First-principles data

formula & symmetry & functional & remark & result \\
\hline
ScNbAs & P4/nmm, No. 129 & PET-OMAD-S (machine-learned potential) & - & elastic constant C11 133.2 GPa; elastic constant C12 152.3 GPa; elastic constant C13 77.20 GPa; elastic constant C33 230.0 GPa; elastic constant C44 59.68 GPa \\
Ta$_{2}$PdAu$_{3}$ & P4mm, No. 99 & hybrid DFT (HSE06) & doubtful: the cell is unstable against strain in DFT & elastic constant C11 184.2 GPa; elastic constant C12 278.0 GPa; elastic constant C13 167.2 GPa; elastic constant C33 328.9 GPa; elastic constant C44 89.81 GPa \\
Ba$_{3}$P$_{2}$Se$_{8}$ & R$\bar{3}$m, No. 166 & SevenNet-0 (machine-learned potential) & - & elastic constant C11 22.12 GPa; elastic constant C12 38.77 GPa; elastic constant C13 10.10 GPa; elastic constant C33 27.87 GPa; elastic constant C44 3.66 GPa \\
LiAgTa$_{2}$Se$_{6}$ & R3, No. 146 & MACE-MPA-0 (machine-learned potential) & - & elastic constant C11 57.00 GPa; elastic constant C12 45.24 GPa; elastic constant C13 33.85 GPa; elastic constant C33 72.72 GPa; elastic constant C44 0.23 GPa \\
UCdNAs & R-3m & PET-OMat-S (machine-learned potential) & - & elastic constant C11 145.8 GPa; elastic constant C12 63.86 GPa; elastic constant C13 55.63 GPa; elastic constant C33 96.28 GPa; elastic constant C44 -131.7 GPa \\
BaTiF$_{6}$ & Fm$\bar{3}$m, No. 225 & PET-MAD-S 1.6 (machine-learned potential) & - & elastic constant C11 106.1 GPa; elastic constant C12 19.80 GPa; elastic constant C44 -0.24 GPa \\
ordered Cs$_{0.5}$K$_{0.5}$NbO$_{3}$ & R3m, No. 160 & optPBE-vdW & doubtful: the cell is unstable against strain in DFT & elastic constant C11 163.2 GPa; elastic constant C12 50.93 GPa; elastic constant C13 19.67 GPa; elastic constant C33 166.0 GPa; elastic constant C44 15.30 GPa \\
TiAgAl3 & P3m1 & EAM (force field) & - & elastic constant C11 56.05 GPa; elastic constant C12 80.31 GPa; elastic constant C13 49.87 GPa; elastic constant C33 117.7 GPa; elastic constant C44 -10.30 GPa \\
PbMnF$_{6}$ & R$\bar{3}$, No. 148 & MACE-MPA-0 (machine-learned potential) & - & elastic constant C11 28.49 GPa; elastic constant C12 3.04 GPa; elastic constant C13 10.70 GPa; elastic constant C33 42.97 GPa; elastic constant C44 12.94 GPa \\
KNa$_{2}$AsS$_{4}$ & I$\bar{4}$2m, No. 121 & PET-MAD-S 1.6 (machine-learned potential) & - & elastic constant C11 49.92 GPa; elastic constant C12 16.76 GPa; elastic constant C13 15.86 GPa; elastic constant C33 29.17 GPa; elastic constant C44 7.87 GPa \\
LaYNb$_{2}$O$_{8}$ & I$\bar{4}$, No. 82 & SevenNet-0+D3(BJ) (machine-learned potential) & doubtful: the cell is unstable against strain in DFT & elastic constant C11 196.6 GPa; elastic constant C12 112.6 GPa; elastic constant C13 70.84 GPa; elastic constant C33 170.0 GPa; elastic constant C44 33.93 GPa \\
CdAl$_{3}$N & Pm$\bar{3}$m, No. 221 & DFT (PBEsol) & doubtful: the cell is unstable against strain in DFT & elastic constant C11 87.38 GPa; elastic constant C12 83.10 GPa; elastic constant C44 -46.51 GPa \\
Ba2SbO6 & Fm-3m & MACE-MPA-0 (machine-learned potential) & - & elastic constant C11 41.41 GPa; elastic constant C12 25.96 GPa; elastic constant C44 -11.44 GPa \\
ordered Na$_{0.5}$Li$_{0.5}$GaSe$_{2}$ & I$\bar{4}$, No. 82 & PET-OMAD-S+D3(BJ) (machine-learned potential) & - & elastic constant C11 63.54 GPa; elastic constant C12 30.08 GPa; elastic constant C13 32.92 GPa; elastic constant C33 27.77 GPa; elastic constant C44 15.21 GPa \\
Ti$_{6}$InGe & P$\bar{6}$m2, No. 187 & MACE-MPA-0 (machine-learned potential) & - & elastic constant C11 142.4 GPa; elastic constant C12 149.4 GPa; elastic constant C13 86.38 GPa; elastic constant C33 225.4 GPa; elastic constant C44 45.89 GPa \\
LiAgTa$_{2}$S$_{6}$ & R3, No. 146 & DFT (PBEsol) & doubtful: the cell is unstable against strain in DFT & elastic constant C11 77.84 GPa; elastic constant C12 59.28 GPa; elastic constant C13 43.78 GPa; elastic constant C33 104.6 GPa; elastic constant C44 -1.01 GPa \\